Simulation summary

Task: estimate the r2SCAN+D3(BJ)-ATM result for a substitutional vanadium impurity at the mercury site (site 5 of 7) in Hg7Se2Te5 (P1) (1 in every 14 substituted) (remark: doubtful: the moment doesn't fit the electron count, so bands are partly filled on this k-mesh).
Answer: total spin magnetic moment of the cell 2.889 μ_B and largest on-site spin moment 2.411 μ_B

Task: estimate the LDA result for a neutral germanium-site vacancy (V_Ge) (site 1 of 2) in GeSi5 (R3) (48-site supercell).
Answer: total spin magnetic moment of the cell 0.000 μ_B and largest on-site spin moment 0.000 μ_B

Q: What does r2SCAN give for Be substituting for Si in beta-Sr2SiO4 (P21/c) (1 in 4)?
A: The total spin magnetic moment of the cell is 2 μ_B and the largest on-site spin moment is 0.525 μ_B.

Q: What does r2SCAN give for a substitutional selenium impurity at the phosphorus site (Se_P) in wurtzite-derived Zn2PN3 (1 in every 6 substituted)?
A: The total spin magnetic moment of the cell is 1 μ_B and the largest on-site spin moment is 0.384 μ_B.